[r2SCAN] tetragonal CeCu₂Si₂ in I4/mmm, no. 139, external pressure of 4 GPa (remark: without LO-TO splitting): highest zone-center phonon = 453 cm⁻¹